Calculated properties

alpha-aluminum oxide in R-3c, S_i migration, path: the lowest for long-range travel, charge +2 by HSE06 hybrid DFT (remark: a rival form or path lies close; not checked against measurements) => migration volume (positive if pressure raises the barrier) 3.1 Å³, slope of the migration barrier with tensile biaxial strain in the (001) plane -46 meV/%, slope of the migration barrier with tensile strain under uniaxial stress along [100] (minimum over orientations) -101 meV/%, slope of the migration barrier with tensile strain under uniaxial stress along [100] (maximum over orientations) 102 meV/%
monoclinic IGZO in P2/m, B_i migration, with its cations ordered, path: the lowest for long-range travel along one line, charge +3 by DFT (PBEsol) (remark: a rival form or path lies close; not checked against measurements) => migration volume (positive if pressure raises the barrier) 2.6 Å³, slope of the migration barrier with tensile biaxial strain in the (001) plane -15 meV/%, slope of the migration barrier with tensile strain under uniaxial stress along [100] -27 meV/%
copper, gallium–vacancy pair moving on the copper sublattice, path: the lowest for long-range travel by r2SCAN meta-GGA (remark: a rival form or path lies close; the same calculation in PBEsol missed its lab check) => migration volume (positive if pressure raises the barrier) 1.7 Å³, slope of the migration barrier with tensile biaxial strain in the (111) plane (minimum over orientations) -26 meV/%, slope of the migration barrier with tensile biaxial strain in the (111) plane (maximum over orientations) -19 meV/%, slope of the migration barrier with tensile strain under uniaxial stress along [100] (minimum over orientations) -59 meV/%, slope of the migration barrier with tensile strain under uniaxial stress along [100] (maximum over orientations) 25 meV/%
gallium arsenide, P_i migration, path: the lowest for long-range travel, charge -1 by DFT (PBEsol) (remark: the same calculation in r2SCAN missed its lab check) => migration volume (positive if pressure raises the barrier) 3.3 Å³, slope of the migration barrier with tensile biaxial strain in the (001) plane (minimum over orientations) -39 meV/%, slope of the migration barrier with tensile biaxial strain in the (001) plane (maximum over orientations) 30 meV/%, slope of the migration barrier with tensile strain under uniaxial stress along [110] (minimum over orientations) -36 meV/%, slope of the migration barrier with tensile strain under uniaxial stress along [110] (maximum over orientations) 65 meV/%